{"compound": "InAgZr2", "space_group": "#99", "system": "on the lattice of Ti2AgIn", "method": "DFT (LDA)", "calculated band gap [eV]": 0.00}
{"compound": "Li3As", "space_group": "Fm-3m", "method": "vdW-DF-C09", "calculated band gap [eV]": 1.23}